Calculated properties

compound & case & theory & remark & desorption energy of the etch product [eV] \\
\hline
NiCl$_{2}$(10-14) facet & reaction NiBr* + Cl* → Ni vacancy + NiClBr(g) at a top Ni atom (originally bonded to 5 Cl), 1.44 nm² cell & ωB97M-V//r2SCAN+rVV10 & not checked against measurements & 3.46 \\